Computed values

| formula | symmetry | method | result |
|---|---|---|---|
| SrCu3O4 | Pm-3n | r2SCAN meta-GGA | theoretical E_g^dir 0.55 eV |
| CuSeO4 | #15 | r2SCAN meta-GGA | elastic shear modulus 17.3 GPa; modulus of elasticity in tension 42.0 GPa; Poisson's ratio 0.22; density 4.00 g/cm3; B 21.4 GPa; universal elastic anisotropy index 6.0 |